monoclinic ZrO2 [P21/c, #14], Sr_Zr–N_O, charge +2, spin 1/2, on the O site with 3 Zr at a mean 2.09 Å, about C1 symmetry, nucleus: Zr with 7 O at 2.01 to 2.32 Å and 1 N at 2.63 Å, 2.63 Å from the atom with the most spin by r²SCAN on HSE06 geometries (remark: the isotropic part lacks core polarization; in a test radical the isotropic part was over 25% off the all-electron value) => Zr-91 spin-dipolar hyperfine constant A_dip (A∥ = A_iso + 2A_dip) -1.01 MHz